With DFT (PBE), we obtain for GeSi2N4 (P21/m) (+1% biaxial strain in the (100) plane) an average volume per atom of 11.4 A^3/atom.

Calculations on KCuWCl6 (F-43m, no. 216) (keeping the KNaWCl6 lattice) with DFT (PBEsol) yield a mean nearest-neighbour (NN) spacing of 2.566 Å and a mean bond length between the Cu site and its 12 nearest neighbours of 3.390 Å.

With AM05, we obtain for BAlN2 (P-4m2, no. 115) a computed bandgap energy of 2.93 eV.

With DFT (PBEsol), we obtain for MnZnS2 (Cm, no. 8) (+2% (010) biaxial strain) a net magnetic moment μ of 0.00 μ_B/atom.